Simulation summary

formula	case	theory	nearest surface Ta distance from adsorbate H [angstrom]	nearest surface Al distance from adsorbate H [angstrom]
adsorbed atomic H on Al-terminated Al$_3$Ta(110) precovered with 5.7 × 10¹⁴ I atoms/cm²	1.4 nm² cell	rev-vdW-DF2	1.83	1.98